Computed values

With HSE06, we obtain for the point defect Si_B in a sheet of BP (substitution level 1/16) an electron affinity of 4.4 eV.
Calculations on the (11-20) facet of Al2O3 (R3m) (9.1 Å slab) with rVV10 yield an electron affinity of 3.6 eV. Experiment gives Al2O3 (amorphous) an electron affinity of 3 eV.
With PBE, we obtain for the (001) facet of rutile-type SiO2 (4.0 Å slab) an electron affinity of 4.8 eV. When SiO2 (phase not stated) is measured, the electron affinity is 0.9 eV.
Calculations on the (001) facet of orthorhombic InS (5.9 Å slab) with PBEsol yield an electron affinity of 4.8 eV.
Calculations on a 2D form of GaS (P63mc) (1 ML) with PBE+D3(BJ) yield an electron affinity of 3.7 eV.
Calculations on the (11-20) facet of GeSiCSn (R3m) (7.5 Å slab) with PBEsol yield an electron affinity of 4.4 eV.
With PBE, we obtain for the (100) facet of LaSi2NbO8 (I-4m2) (3.5 Å slab) an electron affinity of 5.4 eV.
With PBE0@PBE, we obtain for the (0001) facet of Al2S3 (R-3c) (10.9 Å slab) an electron affinity of 5.1 eV.
Calculations on the (11-20) facet of layered hexagonal AlN (8.3 Å slab) with r2SCAN+D3(BJ) yield an electron affinity of 2.3 eV. Experiment gives AlN (P63mc) an electron affinity of 1.9 eV.
Calculations on the (11-20) facet of Mg2PBr (R3m) (8.5 Å slab) with PBE0@PBE yield an electron affinity of 3.5 eV.
Calculations on a sheet of W4SeS7 with r2SCAN (remark: doubtful) yield an electron affinity of 4.1 eV.
With PBEsol, we obtain for the (100) facet of ordered Sn0.25Si0.25Ge0.5 (Pmn21) (8.2 Å thick hydrogen-passivated film) an electron affinity of 3.5 eV.
With HSE06@PBE, we obtain for the (001) facet of YNbO4 (P2/c) (7.9 Å slab) an electron affinity of 2.8 eV.
With PBE, we obtain for the (11-20) facet of InB3P2Sb2 (R3m) (3.7 Å slab) an electron affinity of 4.0 eV.
Calculations on a 2D form of WSSe with PBE (remark: doubtful) yield an electron affinity of 3.4 eV.
With PBE, we obtain for the (100) facet of GaAl2PAs2 (Imm2) (8.0 Å slab) an electron affinity of 4.1 eV.
Calculations on the (010) facet of ordered Hf0.5Zr0.5O2 (Pmmn) (7.1 Å slab) with HSE06@PBE yield an electron affinity of 1.6 eV.
Calculations on a 2D form of BiSb3Se4Te2 with LDA (remark: doubtful) yield an electron affinity of 5.0 eV.
With HSE03, we obtain for the point defect Br_Cl× (site 2 of 2) in a sheet of Zr4N4Cl3Br (36-atom supercell) (remark: doubtful) an electron affinity of 4.4 eV.
Calculations on the (100) facet of GaAl2As3 (I-4m2) (6.1 Å slab) with HSE06@PBE yield an electron affinity of 4.7 eV.
With HSE06@PBE, we obtain for the (010) facet of GeSi2N4 (P21/m) (7.5 Å slab) an electron affinity of 4.6 eV.
Calculations on the (11-20) facet of SnGe2S3 (P3m1) (5.8 Å slab) with PBE yield an electron affinity of 3.9 eV.
Calculations on the (010) facet of In2GaAlAs3P (Cm) (6.2 Å slab) with PBEsol yield an electron affinity of 4.8 eV.
With PBEsol, we obtain for the (010) facet of Ga4AlAs4Sb (Cm) (8.2 Å slab) an electron affinity of 4.1 eV.
Calculations on a 2D form of BiSbSe2Te (C2/m) (1 ML) with PBE+D3 yield an electron affinity of 4.4 eV.
Calculations on a 2D form of ordered GeS0.5Se0.5 (P21/m) (2 monolayers) with LDA yield an electron affinity of 3.8 eV.
With r2SCAN, we obtain for the (010) facet of SnPb2S3 (Immm) (8.8 Å slab) an electron affinity of 3.4 eV.
With HSEsol, we obtain for the (010) facet of NaAgH2F4 (C2/m) (3.5 Å slab) an electron affinity of 2.4 eV.
Calculations on the (11-20) facet of hexagonal ZnSe (11.9 Å slab) with PBEsol yield an electron affinity of 3.9 eV. When ZnSe (F-43m) is measured, the electron affinity is 3.9 eV.
Calculations on the (100) surface of MgZn2O3 (C2/m) (8.9 Å film) with PBE+D3(BJ) yield an electron affinity of 4.1 eV.
Calculations on the (001) facet of B1 ScN (20.3 Å slab) with r2SCAN+D3(BJ)-ATM yield an electron affinity of 3.4 eV.
With PBEsol, we obtain for the (11-20) facet of ScGaAlN3 (P3m1) (6.1 Å slab) an electron affinity of 3.6 eV.